First-principles data

the transition state in the aqueous cleavage of the Y-O bond of Y(OH)2(H2O)-OSi(OH)3 (a cluster model of a silicate of Y) by OH⁻ (3 further explicit waters, etchant at 1 mol/L, hydrolysis; at this point: Y-O breaks) was studied in ωB97M-V/SMD//B3LYP-D4, where its Wiberg bond index of the Y–O bond to the leaving group equals 0.08, its IAO atomic charge at the Y centre equals 1.47 e and its IAO charge q(O) of the leaving atom equals -1.05 e.

the third transition state in the aqueous cleavage of the Y-O bond of YCl2(H2O)-OY(OH)2(H2O) (a cluster model of Y2O3) by HF (3 further explicit waters, etchant at 1 mol/L, a path on which the metal first binds the new group; at this point: Y-O breaks) was studied in ωB97M-V/SMD//B3LYP-D4, where its Wiberg bond index of the Y–O bond to the leaving group equals 0.06, its IAO atomic charge at the Y centre equals 1.29 e and its IAO charge q(O) of the leaving atom equals -0.69 e.

the second transition state for Y–O bond cleavage in YCl2(H2O)-OY(OH)2(H2O) (Y2O3 cluster model) by HF in aqueous solution (3 further explicit waters, etchant at 1 mol/L, a path on which the metal first binds the new group; at this point: 2 H transfers) was studied in ωB97M-V/SMD//B3LYP-D4, where its Wiberg bond index of the Y–O bond to the leaving group equals 0.24, its IAO atomic charge at the Y centre equals 1.26 e and its IAO charge q(O) of the leaving atom equals -0.68 e.

Within ωB97M-V/SMD//B3LYP-D4, the second transition state in the aqueous cleavage of the Y-O bond of YCl2(H2O)-OY(OH)2(H2O) (a cluster model of Y2O3) by H2O2 (keeping its O-O bond) (3 further explicit waters, etchant at 1 mol/L, a path on which the metal first binds the new group; at this point: H transfer) is found to have a Wiberg bond index of the Y–O bond to the leaving group of 0.43, an IAO atomic charge at the Y centre of 1.20 e and an IAO charge q(O) of the leaving atom of -0.83 e.